r2SCAN+rVV10 run on acetic acid adsorbed on Si0.5Ge0.5(100), with OH on each dimer's Si and H on its Ge, on alternate sides of the row, not dissociated, surface concentration 0.82E14 cm-2 (remark: one random arrangement of the alloy; at best metastable, as a reacted form is lower in r2SCAN+rVV10) finished: adsorbate charge state from Bader charge analysis (net charge, electron gain negative) = 0.01 e, vacuum level shift ΔE_vac due to adsorption = -0.15 eV
transition-state theory on ωB97M-V//r2SCAN+rVV10 run on amorphous Si3N4 with 4.3 NH2 and 4.3 NH per nm², reaction N-H* + Si3H8 → N-SiH(SiH3)2* + H2, 1.16 nm² cell, gas at 10 Pa (remark: r2SCAN+rVV10 missed its lab check on sticking probabilities; a higher saddle may lie on the way; a lower path may exist; its edge-sharing tetrahedra may be unusually reactive; one patch of a glass that a learned potential made; the slab has a lower form; with estimated vibrations) finished: common logarithm of the forward reaction rate coefficient (per second, from the adsorbed state) at 250 °C = -3.8
r2SCAN+rVV10 run on single Ru adatom on a coherently strained Ta bilayer on a substrate of Mo(110) (remark: the added element's arrangement is assumed) finished: shortest adatom–Ta bond length at the saddle point of the hop with the lowest activation energy = 2.37 Å, saddle-point height over the outermost atom of the clean surface, lowest-energy hopping path = 1.80 Å, Bader charge at the transition state for the most favourable hop = -0.84 e, adatom spin moment magnitude (Hirshfeld) at the lowest-barrier hopping saddle point = 0.00 μB
HISS run on an O vacancy near the interface of amorphous Al2O3 on amorphous InGaZn4O7, 1.0 Å into the amorphous InGaZn4O7 from interface 1, at a site bonded to 1 Al + 2 Ga + 1 Zn (remark: one site in one model; the glass itself may hold the carrier; not converged with the cell's size; a lower structure may be missing; the same calculation in HSE06 missed its lab check) finished: thermodynamic transition level ε(+2/0) relative to the valence band maximum of amorphous InGaZn₄O₇ = 3.02 eV
PBEsol run on hydrogen-terminated Si-face 4H-SiC(0001) surface (one H on each surface Si), band of the bend of SiH bonded to three C (8 modes per cell) at the reacting site after the step Si-H* + MoO2Cl2 → Si-MoO2Cl* + HCl, 1.0 nm² supercell (remark: not checked against measurements; the product may have lower forms; less sure, as it couples to atoms that were held) finished: surface-normal component of the infrared intensity per cell = 0.4 km/mol
LDA run on polar orthorhombic (Pca21) ZrO2 with Y on 6.25% of the cation sites and compensating vacancies on 1.56% of the O sites, with the dopants filling adjacent cation planes in turn, normal to the polar phase's c axis, stress-free, Zr30Y2O63 cell finished: ⟨ε^S⟩, static relative permittivity = 28.9, average high-frequency dielectric constant ε_∞ = 5.40, static dielectric constant along the long a axis at fixed strain = 21.9, static dielectric constant along b at fixed strain = 28.5, clamped static relative permittivity along the polar axis c = 36.5
r2SCAN+rVV10 run on Si(100)-(2×1) with H-Si-Si-H surface dimers (one H per dimer atom), (dimethylamino)trimethylsilane adsorbed, 1.18 nm² surface unit cell finished: change in surface dipole moment per simulation cell upon adsorption (positive when its positive end faces outward) = 0.13 e Å, shift in the adsorption energy due to zero-point vibrations = 0.01 eV, entropy of adsorption in the harmonic approximation at 250 °C and 1 bar = -169 J/(mol K)
rev-vdW-DF2 on r2SCAN+rVV10 geometries run on organosilicate glass (SiCOH) with one methyl group to three Si (modelled as Si30C10O55H30), reaction Si-CH3 + HF → Si-F + CH4 of one molecule with one Si-CH3 bond, lowest found in a search over such bonds (remark: barely checked against measurements; the glass is a bond-switching model; probably about 0.2 eV too low, to judge by coupled cluster on molecules) finished: TS energy (relative to the isolated molecule and bare glass) = 1.27 eV
HSE06 on r2SCAN+rVV10 geometries run on ZB AlN containing 16.7% calcium and 8.33% tantalum (cation basis), relaxed lattice parameters and positions (zero stress), one Al₃₆Ca₈Ta₄N₄₈ SQS, no configurational averaging (remark: not checked against measurements) finished: valence-band maximum relative to that of the wurtzite phase, aligned at the anions = 0.43 eV, conduction band edge position relative to the wurtzite conduction band edge, aligned at the anions = -0.72 eV
ωB97M-V/SMD//B3LYP-D4 with no outer waters and a literature proton hydration energy run on the aqueous equilibrium [La(OH)(H2O)7]²⁺ ⇌ [La(OH)2(H2O)5]⁺ + H2O + H⁺ (remark: this method missed its lab check; the method's mean absolute error on like measurements is 4.1 log units) finished: −log K_a at 25 °C = 12.4, standard free energy of reaction (ΔG°_r, 25 °C) = 70.8 kJ mol⁻¹
r2SCAN-D4/SMD//B3LYP-D4 run on the aqueous reaction H3PO4 + GaCl2(SbH2)(H2O) → P(O)(OH)2(OGaCl2(H2O)) + SbH3, undissociated molecules at 1 mol/L in pure water, no explicit solvent (remark: checked against only a few measurements) finished: reaction free energy at 25 °C = -22.8 kJ mol⁻¹
r2SCAN molecular dynamics run on a-SiO₂ (free OH areal density 1.4 nm⁻²), one impact of a neutral 25 eV Ar atom, normal impact, in-plane distance from the aim point 0.34 Å for O (depth 0.6 Å) and 1.46 Å for Si (depth 1.2 Å), sample at 0 K, depths referenced to the topmost host atom, negative outward (remark: the total energy wasn't well conserved; one trajectory, not a mean; a learned potential made the glass) finished: projectile's kinetic energy 49.4 fs into the simulation = 2.65 eV, projectile's kinetic energy 67.4 fs into the simulation = 2.69 eV, projectile's kinetic energy 100.4 fs into the simulation = 3.17 eV, projectile's kinetic energy 148.4 fs into the simulation = 2.46 eV, projectile's kinetic energy 262.4 fs into the simulation = 0.58 eV, projectile's kinetic energy 329.9 fs into the simulation = 0.69 eV
HSE06 ΔSCF on r2SCAN geometries run on sinoite (Si₂N₂O), aluminum–vacancy complex (Al(Si)–V(O)), charge -1, atom: Al with 3 N at 1.85 to 1.87 Å, part of the defect (remark: such values missed their lab check, which had only other elements) finished: Al 2p XPS chemical shift vs. Al on the Si site (q = -1) = 0.15 eV
r2SCAN run on amorphous InGaZnO_x (In/Ga/Zn molar ratio 1/3/6), O atom (bonded to 1 In, 1 Ga and 2 Zn; 3.20 Å from the defect) at an O vacancy (charge 0; the missing O was bonded to 1 In and 2 Zn; nearest metals Zn at 1.6 Å, Zn at 1.7 Å, In at 1.9 Å, Zn at 3.0 Å and Zn at 3.0 Å) (remark: not checked against measurements; a learned potential made the glass; with the core hole its sign may differ) finished: initial-state contribution to the O 1s binding energy shift from the average over O atoms in the defect-free film = -0.10 eV, O 1s binding energy shift in the initial-state approximation, relative to the same atom without the defect = -0.08 eV
r2SCAN ΔSCF run on amorphous InGaZnO4 of low density (5.24 g/cm³), Ga atom (neighbours O at 1.84, 1.88 and 1.88 Å; H at 1.63 Å; nearest metal In at 3.01 Å; 1.62 Å from the defect) at an O vacancy holding two H (charge +2; as one H on metal and a hydroxyl; the missing O was bonded to 1 In, 1 Ga and 1 Zn; nearest metals Ga at 1.6 Å, Zn at 2.0 Å, Zn at 3.0 Å, In at 3.0 Å and In at 3.6 Å) (remark: not checked against measurements; a learned potential made the glass; without the cell's charged background, about 0.2 eV higher per unit of positive charge) finished: Ga 2p XPS binding energy shift vs. the mean over Ga atoms in the defect-free film = 0.34 eV
transition-state theory on optB88-vdW//r2SCAN+rVV10 (no better than guessing on published processes) run on bare Ru(0001) versus amorphous HfO2 with 6.7 OH per nm², initial uptake of tetrakis(dimethylamido)hafnium after the inhibitor C6H6 (100 Pa; a full layer wherever it stays), precursor at 10 Pa (remark: r2SCAN+rVV10 missed its lab check on sticking probabilities; first steps on ideal surfaces, not a film's selectivity; one patch of a glass that a learned potential made; this approach missed its lab check on selectivity; uptake on Ru(0001) is rough) finished: log10 of the ratio of the uptake rate on Ru(0001) to that on HfO₂ at 150 °C = -16.3
HISS run on an O vacancy with added F near the interface of amorphous SiO2 on amorphous InGaZnO4 (model 2), 1.7 Å into the amorphous SiO2 from interface 1 (remark: one site in one model; a nearby site is lower; a lower state of another sort isn't counted; includes a wider rearrangement of the stack; the same calculation in HSE06 missed its lab check) finished: thermodynamic transition level ε(+1/-1) relative to the valence band maximum of amorphous InGaZnO₄ = 3.35 eV
LDA run on vacancy-compensated La-doped Pca2₁ ZrO₂, La on 6.25% of cation sites and vacancies on 1.56% of O sites, biaxially strained (0%) (001) film, one Zr₃₀La₂O₆₃ special quasi-random supercell, monodomain state, direction 1 the long axis and direction 3 the polar axis, with P measured from fluorite (remark: not checked against measurements) finished: C11 = 366 GPa, C22 = 361 GPa, C33 = 353 GPa, C23 = 128 GPa, C13 = 125 GPa, C12 = 152 GPa
harmonic transition-state theory on optB88-vdW//rev-vdW-DF2 run on SiFI₂(a) → SiI₂(a) + F(a) on the Si-terminated (111) face of CoSi₂ (remark: the same calculation in rev-vdW-DF2 missed its lab check on barriers) finished: base-10 logarithm of the forward reaction rate constant in s⁻¹ at 200 °C = 7.5, base-10 logarithm of the forward reaction rate constant in s⁻¹ at 300 °C = 8.4, base-10 logarithm of the forward reaction rate constant in s⁻¹ at 400 °C = 9.0, log10 of the reverse reaction rate per site in s⁻¹ at unit coverages and 300 °C = 9.8
rev-vdW-DF2//r2SCAN+rVV10 run on SiCl₄ adsorbed on a bare anatase TiO₂(101) slab, not dissociated, surface concentration 0.86E14 cm-2 (remark: not checked against measurements; at best metastable, as a reacted form is lower in r2SCAN+rVV10) finished: adsorption energy, defined as E(adsorbate/surface) − E(surface) − E(free adsorbate) = -0.51 eV
RPBE//rev-vdW-DF2 run on the reaction Ru(C2H5)(CO)2* → Ru(C2H5)(CO)* + CO* on Ru(10-11) finished: activation barrier relative to the adsorbed reactant = 0.01 eV
HSE06 on r2SCAN geometries run on amorphous ternary oxide containing indium and gallium in a mole ratio of 1 to 1, H atom (of a hydroxyl; nearest O at 0.970 and 2.25 Å; its O has Ga at 1.94 Å (which has 4 O), In at 2.15 Å (5 O)) at interstitial H (charge -1; as a hydroxyl; nearest metals Ga at 2.4 Å, In at 2.6 Å, Ga at 2.9 Å, Ga at 3.0 Å and Ga at 3.1 Å) (remark: such values missed their lab check, which had only other elements; a learned potential made the glass; metals trap two of the electrons, and in HSE06 such forms are almost never as stable as charge +1; includes a lasting rearrangement of the glass) finished: ²H quadrupole coupling constant C_Q = 0.286 MHz, quadrupolar asymmetry = 0.04
r2SCAN + Boltzmann transport with a constant mean free path run on monoclinic Pt₅P₂ [No. 15], crystal structure from r²SCAN, cell edges b, c, a in order of increasing length (remark: not checked against measurements) finished: Δρ_⊥/ρ_0 (orbital, averaged over three axes, Bλ = 100 T·nm) = 4.4 %, Δρ_⊥/ρ_0 (orbital, averaged over three axes, Bλ = 1000 T·nm) = 93 %, three-axis-averaged longitudinal orbital magnetoresistance at Bλ = 100 T·nm = 1.8 %, three-axis-averaged longitudinal orbital magnetoresistance at Bλ = 1000 T·nm = 33 %
r2SCAN run on amorphous ternary oxide containing indium and zinc in a mole ratio of 2 to 1, Zn atom (bonded to 4 O; 3.35 Å from the defect) at an O vacancy holding one H (charge +1; as H on metal; the missing O was bonded to 3 In and 1 Zn; nearest metals Zn at 2.2 Å, In at 2.2 Å, In at 2.3 Å, In at 2.3 Å and Zn at 3.4 Å) (remark: not checked against measurements; a learned potential made the glass; without the cell's charged background, about 0.2 eV higher per unit of positive charge; with the core hole its sign may differ) finished: initial-state contribution to the Zn 1s binding energy shift from the average over Zn atoms in the defect-free film = -0.44 eV, Zn 1s binding energy shift in the initial-state approximation, relative to the same atom without the defect = -0.29 eV